Calculated properties

Y6Rh4Zn5Au in Amm2; DFT (PBEsol) (remark: doubtful); mixing enthalpy with respect to P-62m Y3Rh2Au3 and P-62m Y3Rh2Zn3: -4.280 meV per atom